Compound & Case & Method & Remark & Result \\
\hline
acetone adsorbed on bare Mo(110) & coverage 0.89 per nm², intact & vdW-DF2 & the same calculation in r2SCAN+rVV10 missed its lab check & E_slab+ads − E_slab − E_ads,free -1.32 eV \\
atomic H adsorbed on α-cristobalite SiO2(101) with 4.9 Cl per nm² & 0.61 adsorbates per nm² & rev-vdW-DF2//r²SCAN+rVV10 & not checked against measurements & E_slab+ads − E_slab − E_ads,free -0.07 eV; E_ads (vs. ½ H2) 2.36 eV \\
SiMe2(NMe2)2 adsorbed on fluorinated α-Al2O3(0001), with 15.3 bridging F per nm² & non-dissociative adsorption, θ = 0.73 nm⁻² & r²SCAN+rVV10 & not checked against measurements & E_slab+ads − E_slab − E_ads,free -0.47 eV \\
AlMe2Cl adsorbed on TiN(111), with a full layer of NH in the places of the next N & non-dissociative adsorption, θ = 1.08 nm⁻² & vdW-DF2 & not checked against measurements; an idealized termination; counts from the monomer, though the vapour can be largely dimers; a bond of the surface opens & E_slab+ads − E_slab − E_ads,free -0.93 eV \\
acetylacetone (enol) adsorbed on bare monoclinic ZrO2(-111) & non-dissociative adsorption, θ = 0.75 nm⁻² & r²SCAN+rVV10 & at best metastable, as a reacted form is lower in r2SCAN+rVV10 & E_slab+ads − E_slab − E_ads,free -1.70 eV \\
aniline adsorbed on hydroxylated bixbyite Y2O3(111), with 3.1 bridging OH per nm² & non-dissociative adsorption, θ = 0.52 nm⁻² & r²SCAN+rVV10 & not checked against measurements; a bond of the surface opens & E_slab+ads − E_slab − E_ads,free -1.44 eV \\
c-CH2CH2CH2CH2CH2CH2CHCH/Rh(211) & - & optB88-vdW//rev-vdW-DF2 & the same calculation in rev-vdW-DF2 missed its lab check & chemisorption or physisorption energy (negative if bound) -2.10 eV; formation energy w.r.t. CH4(g) + H2(g) 4.72 eV \\
Al(Me-AMD)Cl2 adsorbed on Al/Ni-terminated NiAl(110) & Me-amd: N,N'-dimethylacetamidinate & rev-vdW-DF2 & this method missed its lab check & chemisorption or physisorption energy (negative if bound) -1.55 eV; reaction energy of formation from solid aluminum and the gases CH4, NH3, HCl and H2 -0.60 eV \\
TaI4 on N-terminated ε-TaN(10-11) & - & rev-vdW-DF2 & this method missed its lab check; some starts fell apart, so it may be short-lived & chemisorption or physisorption energy (negative if bound) -5.47 eV; reaction energy of formation from solid tantalum, gaseous HI and gaseous H2 -7.52 eV \\
adsorbed CH2 on β-Si3N4(0001) with surface densities of 6.0 nm⁻² NH2 and 6.0 nm⁻² NH & non-dissociative adsorption, θ = 0.67 nm⁻² & RPBE-D3//r²SCAN+rVV10 & not checked against measurements; at best metastable, as a reacted form is lower in r2SCAN+rVV10 & E_slab+ads − E_slab − E_ads,free -1.79 eV \\
GaMe3 adsorbed on a free monolayer of MoS2 & non-dissociative adsorption, θ = 0.72 nm⁻² & RPA@PBEsol//r²SCAN+rVV10 & not checked against measurements & E_slab+ads − E_slab − E_ads,free -0.40 eV \\
SiMe3(NMe2) adsorbed on amorphous HfO2 with 6.7 OH per nm² & coverage 0.84 per nm², intact & RPA@PBEsol//r²SCAN+rVV10 & not checked against measurements; one small patch, and a learned potential made the glass & E_slab+ads − E_slab − E_ads,free -0.89 eV \\
HCl on Si-terminated CoSi2(111) with 5.4 preadsorbed SiCl per nm² & cell cross-section 1.12 nm^2 & r²SCAN+rVV10//rev-vdW-DF2 & the same calculation in rev-vdW-DF2 missed its lab check on clean surfaces & chemisorption or physisorption energy (negative if bound) -0.33 eV; ΔΔE_ads vs. clean surface (positive = weaker binding) -0.12 eV \\
NH3 on the bare InP(110) surface & non-dissociative adsorption, θ = 0.68 nm⁻² & r²SCAN+rVV10 & this method missed its lab check & E_slab+ads − E_slab − E_ads,free -1.27 eV \\
C2H4 adsorbed on silicon (100)-(2×1) terminated with one H per dimer atom & non-dissociative adsorption, θ = 0.85 nm⁻² & rev-vdW-DF2//r²SCAN+rVV10 & not checked against measurements; at best metastable, as a reacted form is lower in r2SCAN+rVV10 & E_slab+ads − E_slab − E_ads,free -0.16 eV \\
atomic Cl adsorbed on Al-terminated θ-CuAl2(001) precovered with 3.4 CH3CH(CH2)CH3 per nm² & cell cross-section 1.46 nm^2 & optB88-vdW//rev-vdW-DF2 & the same calculation in rev-vdW-DF2 missed its lab check on clean surfaces; the surface itself rearranges & chemisorption or physisorption energy (negative if bound) -3.94 eV; ΔΔE_ads vs. clean surface (positive = weaker binding) -0.01 eV \\
adsorbed HN(CH3)2 on Ru(0001) & - & RPBE//rev-vdW-DF2 & the same calculation in rev-vdW-DF2 missed its lab check & chemisorption or physisorption energy (negative if bound) -0.43 eV; E_form (ref. CH4(g), NH3(g), H2(g)) 1.76 eV \\
adsorbed WF5 on W(110) & - & rev-vdW-DF2 & this method missed its lab check & chemisorption or physisorption energy (negative if bound) -3.90 eV; reaction energy of formation from solid tungsten, gaseous HF and gaseous H2 -4.70 eV \\
SiCl4 adsorbed on H-terminated Ge(111), with one H on each top Ge atom & non-dissociative adsorption, θ = 0.80 nm⁻² & HSE06-D3//r²SCAN+rVV10 & not checked against measurements & E_slab+ads − E_slab − E_ads,free -0.43 eV \\
CF4/H/Si0.5Ge0.5(100)-(2×1) with 1 ML H, i.e. one H per surface dimer atom & non-dissociative adsorption, θ = 0.82 nm⁻² & HSE06-D3//r²SCAN+rVV10 & not checked against measurements; one random arrangement of the alloy & E_slab+ads − E_slab − E_ads,free -0.15 eV \\
Hf(NEtMe)4 adsorbed on amorphous InGaZnO4 with 6.9 OH per nm² & coverage 0.43 per nm², intact & r²SCAN+rVV10 & not checked against measurements; one small patch, and a learned potential made the glass; the surface is metastable, as it has a lower form; at best metastable, as a reacted form is lower in r2SCAN+rVV10 & E_slab+ads − E_slab − E_ads,free -2.59 eV \\
CO adsorbed on the hydroxylated (0001) surface of wurtzite ZnO with 5.6 bridging OH per nm² & non-dissociative adsorption, θ = 0.92 nm⁻² & ωB97M-V//r²SCAN+rVV10 & not checked against measurements; the slab has an unscreened polarization field; a bond of the surface opens & E_slab+ads − E_slab − E_ads,free -0.40 eV \\
RuCp2 adsorbed on fluorinated β-Ga2O3(010), with 2.9 terminal F and 8.7 bridging F per nm² & non-dissociative adsorption, θ = 0.73 nm⁻² & rev-vdW-DF2//r²SCAN+rVV10 & not checked against measurements; the surface is metastable, as it has a lower form; a bond of the surface opens & E_slab+ads − E_slab − E_ads,free -1.32 eV \\
Al(CH3)2Cl adsorbed on the Al-terminated Al3Ta(110) surface & - & rev-vdW-DF2 & this method missed its lab check & chemisorption or physisorption energy (negative if bound) -1.51 eV; ΔE_form (ref. Al(s), CH4(g), HCl(g), H2(g)) -1.37 eV \\